Task: estimate the rev-vdW-DF2 result for substitutional silicon on the arsenic site (Si_As) (site 1 of 5) in As5Te7I (P1) (sublattice concentration 1/10).
Answer: theoretical energy separation between the highest filled and lowest empty states 0.000 eV

Task: estimate the r2SCAN result for a neutral rhodium vacancy defect (Vac_Rh) in Ba4RhO (P2/m) (vs. pure elements, 24 atoms/cell).
Answer: formation energy 0.94 eV